Within optB88-vdW//rev-vdW-DF2, Sc(MeCp)3 adsorbed on Al/Sc-terminated Al3Sc(111) precovered with 6.9 H per nm² (supercell area of 2.03 nm²) (remark: the same calculation in rev-vdW-DF2 missed its lab check on clean surfaces; the surface itself rearranges; the search may have missed a lower arrangement of the layer) is found to have an adsorption energy (negative if bound) of -1.33 eV and a change in adsorption energy from the clean surface (positive if weaker) of 0.38 eV.
Within rev-vdW-DF2, the surface reaction Al(CH3)3* + RuCl4* ⟶ Al(CH3)3Cl* + RuCl3* on the Al/Ru-terminated RuAl(110) slab (remark: this method puts whole depositions too far uphill) is found to have a reaction energy (each species adsorbed separately) of 1.22 eV.